Computed values

Q: What does HSE06 give for normal O site near the interface of an amorphous Al$_{2}$O$_{3}$ film on amorphous InGa$_{3}$Zn$_{2}$O$_{8}$ (0.8 Å into the amorphous InGa3Zn2O8 from interface 2, total charge +1, reaction: O-H → H on another O, sought towards the channel's middle) (remark: one path at one site in one model; an end point may not be fully relaxed; a higher saddle may be missing; not checked against measurements)?
A: The E$_{a}$,rev is 0.59 eV.